First-principles data

compound  space group  case  functional  remark  DFT-RPBE energy of side-by-side CO dissociation products [eV]
MnCoNiGe  F-43m  (110) surface  RPBE  on (110), next to Co, Mn and Ni  -1.19